Simulation summary

triclinic P2 Pt1 Si3 (#1), S dopant on a P site (S_P), Wyckoff position 1a (0.64, 0.98, 0.76)
functional: DFT-HSE06
ε(+/0) − Ev: 1.01 eV
Ec − ε(+/0): 0.01 eV

tetragonal Ir8 Mn1(110) slab (#139), top layer 3 Ir, then MnIr2
functional: DFT-r2SCAN
work function Φ: 5.5 eV

monoclinic Ba3 Ca2 N6 Si2 (#15), missing Si atom (v_Si)
functional: r2SCAN with HSE06 band edges
ZPL energy for hole capture by the +1 charge state: 1.52 eV
relaxation energy E_rel (hole capture, initial charge +1): 0.49 eV
average phonon energy ⟨ħω⟩ for hole trapping at a defect of charge +1: 58 meV
HR factor S, lower limit (h⁺ capture, charge state +1): 8.4
classical energy barrier for hole capture by multiphonon emission at charge +1: 0.54 eV
luminescence band maximum for radiative capture of a hole by the defect with charge +1: 1.03 eV

Sr(NO3)2 (Pa-3), La on Sr's site, in equilibrium with the phases into which the crystal would decompose
functional: r2SCAN with HSE06 band edges
remark: further charges may be stable
defect formation energy E^f for a mid-gap Fermi level: 1.46 eV